First-principles data

Task: estimate the sX-LDA result for NaKPdC2 (space group P3m1, No. 156).
Answer: mean atomic volume 20.2 Å³ per atom

Q: What does SevenNet-l3i5 (machine-learned potential) give for SrCaSn2O6 (space group Pmc21)?
A: The mean atomic volume is 13.3 Å³ per atom.